DFT-PBEsol run on tetragonal PbSnSe₂ [P4/nmm] finished: formation energy = -0.49 eV/atom
DFT-PBEsol run on ScZr3N [Pm-3m] finished: formation energy = -0.81 eV/atom
DFT-PBEsol run on tetragonal ScTaAg [P4/nmm] finished: formation energy = -0.11 eV/atom
r2SCAN+D3(BJ) run on trigonal ZrTiSe₂Te₂ [P3m1] finished: formation energy = -1.18 eV/atom
DFT-PBEsol run on tetragonal Cu₅InF₈ [I4̄] finished: formation energy = -1.29 eV/atom
DFT (r2SCAN) run on CsVOBr3Cl [P1] finished: formation energy = -1.70 eV/atom
DFT (r2SCAN) run on orthorhombic In₂AlGaNSb₃ [Pmm2] finished: formation energy = -0.01 eV/atom
DFT-PBEsol run on tetragonal Zn₂SnTe₄ [P4̄2m] finished: formation energy = -0.25 eV/atom
DFT (LDA) run on CsCd4As3 [P4/mmm] (remark: doubtful: it includes the strain energy of another functional's geometry) finished: formation energy = -0.21 eV/atom
DFT (LDA) run on monoclinic Sn₂Si₅Ge [Pm] (remark: doubtful: it includes the strain energy of another functional's geometry) finished: formation energy = 0.13 eV/atom
DFT-PBEsol run on rhombohedral RaPdF₆ [R3̄m] finished: formation energy = -2.36 eV/atom
DFT-PBEsol run on rhombohedral Li₂TlAsI₆ [R3̄] finished: formation energy = -0.86 eV/atom
MACE-MPA-0 (machine-learned potential) run on tetragonal Rb₂CdBr₄ [I4/mmm] finished: formation energy = -1.52 eV/atom
DFT-PBEsol run on monoclinic Cd₂SnHgS₂Te₂ [Cm] finished: formation energy = -0.27 eV/atom
MACE-MPA-0 (machine-learned potential) run on tetragonal Mo₂CuRh [I4/mmm] finished: formation energy = 0.05 eV/atom
hybrid DFT (HSE06) run on SnB2O3Br2 [P31m] (remark: doubtful: it includes the strain energy of another functional's geometry) finished: formation energy = -1.41 eV/atom
MACE-MPA-0 (machine-learned potential) run on tetragonal MgAg₂GeS₄ [I4̄] finished: formation energy = -0.54 eV/atom
DFT-PBEsol run on rhombohedral KMoCl₆ [R3̄] finished: formation energy = -1.17 eV/atom
MACE-MPA-0 (machine-learned potential) run on CaNi2PdZn2 [P-3m1] finished: formation energy = -0.27 eV/atom
SCAN+rVV10 run on trigonal LaAuZnSb₂ [P3m1] finished: formation energy = -0.70 eV/atom
DFT (r2SCAN) run on monoclinic AlGa₄N₄P [Cm] finished: formation energy = -0.66 eV/atom
DFT (r2SCAN) run on rhombohedral Al₅P₃BiSb [R3m] finished: formation energy = -0.40 eV/atom
PET-MAD-S 1.6 (machine-learned potential) run on rhombohedral BaPdCuGa [R3m] finished: formation energy = -0.50 eV/atom
hybrid DFT (HSE06) run on tetragonal ScY₃Ag₂ [P4/mmm] (remark: doubtful: it includes the strain energy of another functional's geometry) finished: formation energy = -0.20 eV/atom
vdW-DF-cx run on rhombohedral MoV₂C₂ [R3̄m] finished: formation energy = -0.34 eV/atom
MACE-MPA-0 (machine-learned potential) run on cubic TiOs₂Ge [Fm3̄m] finished: formation energy = -0.36 eV/atom
rVV10 run on rhombohedral Ge₃Sb₂SeTe₅ [R3m] finished: formation energy = -0.11 eV/atom
DFT-PBEsol run on rhombohedral rubidium hexafluorotungstate(V) (RbWF₆) [R3̄] (remark: doubtful: the cells may be in different spin or electronic states, so their differences needn't come from the stated change) finished: formation energy = -2.70 eV/atom [measured: RbWF6 (phase not stated): formation enthalpy -2236 kJ/mol (single crystal)]
DFT (r2SCAN) run on cubic Zr₃Pt [Pm3̄n] finished: formation energy = -0.61 eV/atom
DFT (LDA) run on trigonal KCdSbCl₆ [P312] finished: formation energy = -1.36 eV/atom
DFT (r2SCAN) run on TaAuCuZn [F-43m] finished: formation energy = 0.06 eV/atom
hybrid DFT (HSE06) run on rhombohedral Na₃CrH₆ [R3̄] finished: formation energy = -0.23 eV/atom